Calculated properties

Nb4N3 [I4/mmm, tetragonal], K diffusion via vacancies, replacing niobium, with a niobium-site vacancy as its partner by optB86b-vdW on r2SCAN geometries (remark: not checked against measurements; the host rearranges differently round the pair and the lone vacancy) => E_b(solute–vacancy), with E_b > 0 for attraction 0.24 eV
the reaction Rh(acac)(cod)* + H* → Rh(cod)* + Hacac* on Rh(100), Hacac: acetylacetone (enol), acac: acetylacetonate, cod: 1,5-cyclooctadiene by r2SCAN+rVV10//rev-vdW-DF2 (remark: the same calculation in rev-vdW-DF2 missed its lab check; the saddle is only one stage's, and another may be higher; DFT didn't follow the whole path) => activation barrier with respect to the separately adsorbed reactants 1.02 eV
aqueous-phase hydrolysis of the Si-Ge linkage by water in the Si(GeH3)(OH)2-GeH3 cluster representing SiGe, 1 extra explicit H2O, pure water, direct path, no adduct by ωB97M-V/SMD//B3LYP-D4 (remark: this method missed its lab check) => electronic energy ΔE of the prereaction complex referenced to the free reactants -35.8 kJ mol⁻¹, electronic energy of the first transition state relative to the separated reactants (Si-O forms, Si-Ge breaks and H transfer) 53.5 kJ/mol, electronic energy of the intermediate (bond cleaved, new group on the center) relative to the separated reactants 38.1 kJ mol⁻¹, electronic energy of the hydrogen-transfer transition state (TS2) referenced to the infinitely separated reactants 40.7 kJ mol⁻¹, electronic energy change from the isolated reactants to the product complex -118.5 kJ mol⁻¹
periodic bulk crystal of GaF3 [R-3c], etch reaction GaF3(s) + 3 H2O(g) → Ga(OH)3(g) + 3 HF(g) by ωB97M-V//r2SCAN+rVV10 (remark: only r2SCAN+rVV10 has a lab check's verdict) => overall reaction energy, normalised to the number of atoms removed 3.40 eV
hydroxylated rutile SnO2(110) with 4.7 terminal and 4.7 bridging OH per nm², Sn atom (in C4H12N2Sn; bonded to 2 N, and to 2 O of the surface) of the adsorbed product of the step O-H* + O-Sn(NMe2)3* → (O)2Sn(NMe2)2* + HNMe2 (earlier: Sn(NMe2)4 binds at O-H and loses NMe2 as HNMe2), 0.78 nm⁻² coverage by PBEsol ΔSCF on r2SCAN+rVV10 geometries (remark: its lab check passed, but had no case like this; its calibration, in a metal, may not carry over; the product may have lower forms) => Sn 3d5/2 BE (vs. E_vac of the adsorbate-free surface, one-point calibration to experiment) 491.98 eV
bare β-Si3N4 (0001) surface, S atom (in F2S; bonded to 2 F, and to 2 N of the surface) of reacted SF6 (split into F2S (on N) and 4 × F (on Si)), 0.67 nm⁻² coverage by HSE06 ΔSCF on r2SCAN+rVV10 geometries (remark: its lab check passed, but had no case like this; the surface is metastable, as it has a lower form; other products may be lower) => S 2p3/2 BE (vs. E_vac of the adsorbate-free surface, one-point calibration to experiment) 175.18 eV
SiO2/Si(001) structure after nitridation, Si atom (bonded to 1 O at 1.67 Å, 1 N at 1.71 Å and 2 Si at 2.34 Å; bonded to the added N; 1.2 Å into the Si from the interface) at a regular Si-Si bond with added NH (charge 0; 0.8 Å into the Si from the interface) in a stack by r2SCAN ΔSCF on HSE06 geometries (remark: atoms' shifts narrowly missed their lab check; one small model of the interface; the frozen core made Si's shifts 12% too large in test molecules) => defect-induced shift in the Si 2p binding energy of the same atom 0.35 eV
a-InGaZnO4 model prepared by cooling at 3 K/ps, Ga atom (bonded to 4 O; 3.85 Å from the defect) at an O vacancy (charge +2; the missing O was bonded to 1 In and 1 Ga; nearest metals In at 2.3 Å, Zn at 2.9 Å, Ga at 3.1 Å, In at 3.2 Å and In at 3.3 Å) by r2SCAN meta-GGA (remark: such values missed their lab check; a learned potential made the glass; includes a lasting rearrangement of the glass) => nuclear quadrupole coupling constant C_Q of ⁷¹Ga -20.7 MHz, quadrupolar asymmetry parameter η_Q 0.24
HfO2(001) (monoclinic, aminated, 3.8 bridging NH2 + 3.8 bridging OH per nm²), surface O atom (bonded to H and 2 Hf; accepting an H bond from O, donating an H bond to Cl; 0.3 Å below the adsorbate-free surface's top heavy atom) beside reacted HCl (split into Cl (on Hf) and H (on O)), 0.95 nm⁻² coverage by r2SCAN+rVV10 (remark: the surface is metastable, as it has a lower form; other products may be lower) => oxygen–hydrogen bond length 0.97 Å, shortest O–Hf bond 2.15 Å, O-Hf bond length (max) 2.18 Å, acceptor···H separation in the H bond accepted from O–H 1.66 Å, length of the hydrogen bond donated to chlorine, measured between H and the acceptor 2.25 Å
bare Al(111), ordered monolayer of the alkyne C10H18 (R-C≡CH → RCC* + ½ H2, R = octyl), 4.84 molecules per nm², 1 per cell by optB88-vdW on rev-vdW-DF2 geometries (remark: not checked against measurements; a thicker slab binds a little more weakly) => ΔE_rxn per molecule (vs uncoated surface + gas, negative if favourable) -1.41 eV
CHCCHCCH adsorbed on the Ir(100) surface by r2SCAN+rVV10//rev-vdW-DF2 (remark: the same calculation in rev-vdW-DF2 missed its lab check) => formation energy with CH4(g) and H2(g) as reference states 4.50 eV
a-In-Zn-O (cation ratio In:Zn = 5:1), In atom (bonded to 5 O; 2.00 Å from the defect) at an O vacancy (charge 0; the missing O was bonded to 3 In; nearest metals In at 1.6 Å, In at 1.7 Å, In at 2.0 Å and In at 3.8 Å) by r2SCAN meta-GGA (remark: such values missed their lab check, which had only other elements; a learned potential made the glass) => C_Q(¹¹⁵In) -113 MHz, quadrupolar asymmetry parameter η_Q 0.70
amorphous Ga-Zn oxide (Ga:Zn = 1:5), O atom (of a hydroxyl; neighbours Zn at 1.92 Å (which has 4 O), Zn at 2.08 Å (5 O), Zn at 2.09 Å (4 O); H at 1.003 Å; 1.0 Å from the defect) at interstitial H (charge +1; as a hydroxyl; nearest metals Zn at 2.5 Å, Zn at 2.6 Å, Zn at 2.6 Å, Zn at 2.7 Å and Zn at 2.7 Å) by LAK ΔSCF on r2SCAN geometries (remark: a learned potential made the glass; includes a lasting rearrangement of the glass; without the cell's charged background, about 0.2 eV higher per unit of positive charge) => oxygen 1s core-level binding energy minus its mean value in the film without defects 1.53 eV
TiSi [Pnma, orthorhombic], Sn interstitial migration, a > c > b by r2SCAN meta-GGA => net Bader charge of the Sn atom in the transition state -0.88 e, m_Sn at the TS 0 μ_B, relaxation volume at the saddle point 33.0 Å^3, shortest Sn–Si separation in the transition-state geometry 2.41 Å, shortest Sn–Ti separation in the transition-state geometry 2.41 Å
tetragonal BaTiO3 [P4mm, tetragonal], Cd on the Ba site (Cd_Ba) by HSE06 hybrid DFT (remark: the perfect host is probably unstable at 0 K; the carriers may be the host's own; a charge may not be stable) => maximum stable charge state, q_max 2 e
Si2H6 on the Si-terminated (10-12) surface of NbSi2 precovered with 16.3 F/nm², in-plane cell area 1.53 nm² by rev-vdW-DF2 (remark: the surface itself rearranges; it may split as it lands; the layer has a lower arrangement that the search missed; may include a further rebuilding of the surface) => internal Si-H bond length of the adsorbate 1.49 Å, Si–Si bond distance in the adsorbate 2.35 Å